When a suspended 2.05 nm diameter [110]-oriented nanowire of Au (gold) (Fm-3m) (55 atoms per period) is calculated with DFT (r2SCAN), the mean relative bond-length change Δd/d0 on relaxing the ideal bulk-truncated structure is -0.5 % and the maximum transverse internuclear separation d_max in the wire is 19.8 angstrom.

We ran DFT (r2SCAN) on a suspended 1.51 nm diameter [001]-oriented nanowire of TiSi₂ (titanium disilicide) (Cmcm) (45 atoms/cell, cell formula Ti₁₅Si₃₀) (remark: magnetic here, unlike the bulk, perhaps spuriously) and found that its mean relative bond-length change Δd/d0 on relaxing the ideal bulk-truncated structure is -0.4 % and its maximum transverse internuclear separation d_max in the wire is 14.4 angstrom.

When a free-standing 0.46 nm diameter [110] nanowire of Al2Sc (Fd-3m) (5 atoms per repeat, as Al3Sc2) is calculated with DFT (r2SCAN) (remark: magnetic here, unlike the bulk, perhaps spuriously), the mean relative bond-length change Δd/d0 on relaxing the ideal bulk-truncated structure is -5.1 % and the maximum transverse internuclear separation d_max in the wire is 2.7 angstrom.

We ran DFT (PBEsol) on a free-standing 0.83 nm diameter [111] nanowire of Co (Fm-3m) (31 atoms per repeat) and found that its mean relative bond-length change Δd/d0 on relaxing the ideal bulk-truncated structure is -2.0 % and its maximum transverse internuclear separation d_max in the wire is 7.2 angstrom.